DFT results

HSE06 predicts that zirconium-site tantalum (Ta(Zr)) in orthorhombic O₃SrZr (Pnma, no. 62) (1 in every 8 substituted) has a computed width of the largest electronic gap close to EF of 5.024 eV and a computed electronic gap between occupied and empty levels of 0.000 eV. BEEF-vdW predicts that the (100) surface of Mg2ZnN2 (C2/m) (9.3 Å film) (remark: doubtful: it includes the strain energy of another functional's geometry) has a surface energy σ of 1.01 J/m2. WC predicts that the (010) surface of Y2Se3 (C2/c) (12.0 Å film) has an electron affinity of 3.60 eV. PBEsol gives a neutral missing aluminum atom (v(Al)) (next to 4 N) in Al₃N₂P (I4̄m2, no. 119) (relative to the pure elements, supercell of 54 atoms) a formation energy E_f of 4.76 eV. PBEsol predicts that Sc2TiSnN (P4/mmm) has a DOS near EF (about ±0.4 eV) of 0.793 states/eV per atom. HSE06 gives the (110) GaHf₂Zn₂ surface (Cmmm, no. 65) (4.0 Å thick layer) (remark: doubtful: it includes the strain energy of another functional's geometry) a surface energy σ of 1.74 J/m2. PBEsol predicts that the (010) AsCsCu surface (C2/m, no. 12) (4.1 Å thick layer) has a VBM depth below vacuum of 2.99 eV. r2SCAN gives Pt2Co5Cu (Cmmm) a DOS near EF (about ±0.4 eV) of 0.882 states/eV per atom, a spin polarisation near the Fermi level of -70.43 %, a highest Γ-point phonon frequency of the simulation cell of 265.2 cm⁻¹, a largest local spin magnetic moment μ_spin of 2.066 μ_B and a ΔH_mix relative to PtCu₃ (I4/mmm) and PtCo₃ (I4/mmm) of 53.36 meV/atom. r2SCAN predicts that the (010) O₃Rb surface (P2₁/c, no. 14) (11.3 Å thick layer) has a computed smallest valence-to-conduction band gap at the same k-point of 0.277 eV. r2SCAN predicts that BiGaO₃ (Pcca, no. 54) has an enthalpy of formation of -1.71 eV atom⁻¹. PBEsol gives platinum-site palladium (Pd(Pt)) (site 3 of 3) in CuLa₄Pt₃ (Pmm2, no. 25) (1 in every 12 substituted) a DOS near EF (about ±0.4 eV) of 0.795 states/eV per atom. HSE06 predicts that AgF₄NaO₄V₂ (P2/c, no. 13) has a computed width of the largest electronic gap close to EF of 3.111 eV and a computed electronic gap between occupied and empty levels of 3.111 eV. WC predicts that Mg₄Zr₅ (I4/mmm, no. 139) has a DOS near EF (about ±0.4 eV) of 1.047 states/eV per atom. r2SCAN gives the (0001) Mo₃RbSe₃ surface (P6₃/m, no. 176) (4.5 Å thick layer) a mean nearest-neighbour distance of 2.675 Å, a film thickness measured between the outermost atomic centers of 2.305 Å and a smallest interatomic separation of 2.546 Å. HSE06 gives a film with its surfaces parallel to the (100) planes of ScSnSr (slab thickness of about 7 Å, indexed in the ordered cell, Sc atoms nearest the surface replaced with Zr) a workfunction of 3.47 eV. r2SCAN gives the (112̄0) CN₃Nb₃Ti surface (R3m, no. 160) (6.2 Å thick layer) a workfunction of 3.50 eV. r2SCAN+rVV10 predicts that the (010) AlN₆Sc₂Y₃ surface (C2/m, no. 12) (14.7 Å thick layer) has an electron affinity of 2.32 eV. DD-RSH-CAM gives Ca substituting for Sc (site 1 of 2) in Sc2TiO5 (Cmc21) (1 in 12) (remark: doubtful) a computed width of the largest electronic gap close to EF of 4.451 eV. PBEsol predicts that the (10-10) surface of LaPt4Zn2Al (R-3m) (3.7 Å film) has a workfunction of 3.62 eV. PBEsol gives the (110) Al₃FeRh₂ surface (P4/mmm, no. 123) (4.1 Å thick layer) a mean nearest-neighbour distance of 2.471 Å, a film thickness measured between the outermost atomic centers of 2.391 Å and a smallest interatomic separation of 2.446 Å. HSE06+D3(BJ) gives a neutral H vacancy (site 3 of 3) in LiH3NI (P21) (24-atom cell) (remark: doubtful) a computed width of the largest electronic gap close to EF of 2.547 eV. r2SCAN-L gives Pb substituting for Sn in Ca5Sn2Sb (Fmmm) (1 in 8) (remark: doubtful: it includes the strain energy of another functional's geometry) a substitution energy E_sub of 0.37 eV. r2SCAN+SOC predicts that La2Pd2Au3 (C2/m) has a DOS near EF (about ±0.2 eV) of 0.422 states/eV per atom. r2SCAN predicts that Ga substituting for Zn in Cu2ZnSnO4 (Pmm2) (1 in 4) (remark: doubtful: it includes the strain energy of another functional's geometry) has a substitution energy E_sub of -0.40 eV.